DFT results

Task: estimate the HSE06 result for orthorhombic La2Ni2Sn (Immm, No. 71).
Answer: E_f -0.59 eV atom⁻¹

Q: What does PBEsol+SOC give for cubic PdAg3 (Pm-3m, No. 221)?
A: The E_f is -0.05 eV atom⁻¹.

Task: estimate the LAK result for trigonal Hf2N2Se (P-3m1, No. 164) (remark: doubtful: it includes the strain energy of another functional's geometry).
Answer: E_f -1.85 eV atom⁻¹

Task: estimate the optB88-vdW result for orthorhombic La2PtGe (Amm2, No. 38).
Answer: E_f -1.05 eV atom⁻¹

Q: What does r2SCAN+D4 give for tetragonal CdBiO2I (I4mm, No. 107)?
A: The E_f is -1.22 eV atom⁻¹.

Task: estimate the MACE-MPA-0 (machine-learned potential) result for tetragonal Ta2W2Mo (I4mm, No. 107).
Answer: E_f -0.13 eV atom⁻¹

Task: estimate the rev-vdW-DF2 result for cubic MgRuCuSn (F-43m, No. 216).
Answer: E_f -0.05 eV atom⁻¹

Task: estimate the r²SCAN result for rhombohedral ordered Ga0.8Al0.2As0.2Sb0.8 (R3m, No. 160).
Answer: E_f -0.26 eV atom⁻¹

Task: estimate the r2SCAN+D3(BJ) result for I4Br3F (Imm2).
Answer: E_f -0.53 eV atom⁻¹

Task: estimate the rVV10 result for rhombohedral SnGeSc2S5 (R3m, No. 160).
Answer: E_f -1.31 eV atom⁻¹

Task: estimate the optB86b-vdW result for hexagonal LuC8 (P6/mmm, No. 191).
Answer: E_f 0.02 eV atom⁻¹

Task: estimate the r²SCAN result for orthorhombic GaAlBP3 (C2221, No. 20).
Answer: E_f -0.45 eV atom⁻¹

Q: What does PBEsol give for Mo2WTiSi4 (Pmm2)?
A: The E_f is -0.33 eV atom⁻¹.

Q: What does MACE-MPA-0 (machine-learned potential) give for monoclinic Cs6H4IBr (C2/m, No. 12)?
A: The E_f is -0.71 eV atom⁻¹.

Task: estimate the HSE06 result for trigonal MoSi2C3 (P3m1, No. 156) (remark: doubtful: it includes the strain energy of another functional's geometry).
Answer: E_f 0.14 eV atom⁻¹

Q: What does MACE-MPA-0 (machine-learned potential) give for rhombohedral ordered CdS0.8Te0.2 (R3m, No. 160)?
A: The E_f is -0.58 eV atom⁻¹.

Q: What does MACE-MPA-0 (machine-learned potential) give for monoclinic Na2LiNb3O6 (Cm, No. 8)?
A: The E_f is -2.24 eV atom⁻¹.

Q: What does HSE06 give for orthorhombic Pd5Li (Cmmm, No. 65)?
A: The E_f is -0.23 eV atom⁻¹.

Q: What does HSE06 give for tetragonal MgYSn2 (P4/mmm, No. 123)?
A: The E_f is -0.53 eV atom⁻¹.

Q: What does r²SCAN give for orthorhombic ordered In0.5Ga0.5As (Pmm2, No. 25)?
A: The E_f is 0.04 eV atom⁻¹.

Q: What does MACE-MPA-0 (machine-learned potential) give for orthorhombic Cu4AgIn (Cmmm, No. 65)?
A: The E_f is 0.04 eV atom⁻¹.

Q: What does LDA give for hexagonal Zr3RhCu2Al3 (P-62m, No. 189)?
A: The E_f is -0.62 eV atom⁻¹.

Q: What does BEEF-vdW give for monoclinic In3Ga3SSe5 (Cm, No. 8) (remark: doubtful: it includes the strain energy of another functional's geometry)?
A: The E_f is -0.53 eV atom⁻¹.

Task: estimate the HSE06 result for Ag3Zn (I4/mmm).
Answer: E_f -0.03 eV atom⁻¹